Simulation summary

r²SCAN gives the (V_O–Na_Mg) defect complex in rock-salt magnesia (charge +1, atom: Na with 5 O at 2.17 to 2.21 Å, part of the defect) a Bader charge of Na (ground state) of 0.81 e.

r²SCAN predicts that the Na_Al defect in hexagonal Ti₂AlC [P6₃/mmc, hexagonal] (remark: a structure wasn't relaxed in its final electronic state) has a Bader charge of Na of 0.69 e, a magnetic moment of Na of 0.13 μB, a relaxation volume of 7.7 Å³, a shortest Na-Ti distance of 2.95 Å and a shortest Na-Al distance of 3.10 Å.

r²SCAN predicts that diffusion of interstitial Na in tetragonal ditungsten nitride [I4₁/amd, tetragonal] has a Bader charge of Na (at the transition state) of 0.64 e, a magnetic moment of Na (at the transition state) of 0 μB, a relaxation volume (at the transition state) of 18.8 Å³, a shortest Na-W distance (at the transition state) of 2.25 Å and a shortest Na-N distance (at the transition state) of 2.30 Å.

r²SCAN gives an extra Na atom in amorphous Ni50Zr50 (relaxed from the largest voids, mean over sites) (remark: a learned potential made the glass) a Bader charge of Na (at the easiest hop's saddle) of 0.70 e, a Bader volume of Na (at the easiest hop's saddle) of 7.6 Å³, a magnetic moment of Na (at the easiest hop's saddle) of 0 μB and a distance from Na to its nearest atom (at the easiest hop's saddle) of 2.53 Å.

r²SCAN predicts that Na on Si's site in IrSi [Pnma] has a Bader charge of Na of 0.75 e, a magnetic moment of Na of 0 μB, a relaxation volume of 6.1 Å³, a shortest Na-Ir distance of 2.64 Å and a shortest Na-Si distance of 2.79 Å.